Simulation summary

formula  symmetry  system  method  remark  result
MgO  Fm-3m  B on O's site, charge +3, B relaxed off the site, like an interstitial beside a vacancy, no free-carrier scattering, 1e20 defects/cm³  PBEsol (partly with r2SCAN force constants) + T-matrix and Boltzmann transport  the same calculation in r2SCAN missed its lab check on dopants that give free carriers; the defect's scattering is probably a little low  mean phonon-defect scattering rate (2 THz) 9.9 ns⁻¹; mean phonon-defect scattering rate (3 THz) 49 ns⁻¹; mean phonon-defect scattering rate (4 THz) 150 ns⁻¹; mean phonon-defect scattering rate (6 THz) 240 ns⁻¹; mean phonon-defect scattering rate (8 THz) 230 ns⁻¹; mean phonon-defect scattering rate (12 THz) 280 ns⁻¹
dissociative electron ionisation of an isolated MoO2ClI molecule giving neutral MoO2I, Cl⁺ and 2 outgoing electrons  -  -  ωB97M-V//ωB97X-D3(BJ)  not checked against measurements  thermochemical threshold energy at 0 K 17.10 eV
cubic gallium(III) arsenide (GaAs)  F-43m, #216  carbon at a substitutional arsenic site at the extrinsic stacking fault on the (111) plane, net charge -1 e  r2SCAN (VASP)  -  Bader charge of C (on the site nearest the fault plane) -1.3 e; shortest C-Ga distance (on the site nearest the fault plane) 2.050 Å; displacement of C off its site (on the site nearest the fault plane) 0.00 Å; Bader charge of C (far from the fault) -1.3 e; shortest C-Ga distance (far from the fault) 2.051 Å; displacement of C off its site (far from the fault) 0.00 Å
CH3NH2* → CH3NH* + H* on Co(0001)  -  -  optB88-vdW//rev-vdW-DF2  the same calculation in rev-vdW-DF2 missed its lab check  activation barrier from the adsorbed reactant 1.19 eV; energy of the transition state relative to the gas-phase reactant 0.09 eV
4-layer stack of H-MoTe2 in AbA BcB CaC AbA stacking  -  stacking listed bottom to top, anions in uppercase, symmetric dual-gate doping, electronic temperature 300 K, fixed atomic positions  rev-vdW-DF2  not checked against measurements; rough if the carriers fill a light pocket  Fermi level minus the valence band maximum with 3×10¹³ holes per cm² 4 meV; Fermi level minus the valence band maximum with 1×10¹³ holes per cm² 29 meV; Fermi level minus the valence band maximum with 0.3×10¹³ holes per cm² 62 meV; Fermi level minus the conduction band minimum with 0.3×10¹³ electrons per cm² -74 meV; Fermi level minus the conduction band minimum with 1×10¹³ electrons per cm² -41 meV; Fermi level minus the conduction band minimum with 3×10¹³ electrons per cm² -7 meV
amorphous In-Ga-Zn-O (In:Ga:Zn = 1:1:2)  -  O atom (bonded to 2 In and 2 Zn; 2.69 Å from the defect) at interstitial H (charge +1; as a hydroxyl; nearest metals Ga at 2.4 Å, Zn at 2.5 Å, Zn at 2.6 Å, Zn at 2.8 Å and Ga at 2.9 Å)  r²SCAN  not checked against measurements; a learned potential made the glass; without the cell's charged background, about 0.2 eV higher per unit of positive charge; with the core hole its sign may differ  initial-state O 1s binding-energy shift (relative to its element's mean in the defect-free film) 0.30 eV; initial-state O 1s binding-energy shift (relative to the same atom without the defect) 0.05 eV
perovskite compound SrZrO3  -  fully relaxed Pnma, axes apc ≤ bpc ≤ cpc, single-domain response at 0 K and constant strain  LDA  -  static permittivity along a 35.4; static permittivity along b 31.5; static permittivity along c 31.5
aqueous-phase scission of the tantalum–oxygen bond in TaO(OH)2-OTaO(OH)2 (a molecular model for Ta2O5) by the H2PO4⁻ ion  -  with 3 more explicit water molecules and 1 mol dm⁻³ etchant, entering group attaches to the metal first, not the most favourable route found  LC-ωPBE-D3(BJ)/SMD//B3LYP-D4  this method missed its lab check; rough, as a constrained structure stands in for a saddle; the metal has fewer neighbors than in many solids, so may react far more easily than its film; the metal may hold too few waters; ωB97M-V's barriers on metals are below measured ones; forms with a further bridge, which can be much lower, were left out  Gibbs energy barrier at 25 °C (largest rise from the reactants or any minimum reached first) 75.0 kJ/mol
gaseous Al(NEt2)2  -  name: bis(diethylamido)aluminium  binary-encounter-Bethe (BEB) theory on Hartree-Fock orbitals with an ωB97M-V threshold  not checked against measurements  total electron-impact ionization cross section at 50 eV 27.2 Å²; total electron-impact ionization cross section at 70 eV 28.8 Å²; total electron-impact ionization cross section at 100 eV 28.0 Å²; total electron-impact ionization cross section at 200 eV 22.1 Å²; total electron-impact ionization cross section at 500 eV 12.9 Å²; total electron-impact ionization cross section at 1000 eV 7.77 Å²
intermediate in the aqueous cleavage of the Si-C bond of Si(CH3)3-CH3 (a cluster model of a low-k organosilicate) by water  -  3 further explicit waters, in pure water, dissociative path; at this point: with the bond broken and nothing in its place  B3LYP-D4/C-PCM  -  Si-C distance (bond to the leaving group) 2.560 Å
CuAl2  I4/mcm  Al on Cu's site paired with one Cu vacancy  r²SCAN  not checked against measurements  migration volume (along c) 1.5 Å³; Vineyard attempt frequency (along c) 26 THz; magnitude of the saddle's imaginary frequency (along c) 3.3 THz
methyl-terminated OSG (SiCOH) with Me/Si ≈ 0.33 (Si30C10O55H30 cell)  -  reaction Si-CH3 + HCl → Si-Cl + CH4 of one molecule with one Si-CH3 bond, one typical bond, r = 1.83 Å, θ(Si–C–X) = 110°/110°/112°, nearest neighbors of attacked Si: 3 O and 1 C, of leaving C: 3 H and 1 Si  rev-vdW-DF2 on r2SCAN+rVV10 geometries  the same calculation in r2SCAN+rVV10 missed its lab check on reaction energies; the glass is a bond-switching model  reaction energy (from the free gas and the empty glass, with the by-product removed to the gas, negative if favourable) -0.90 eV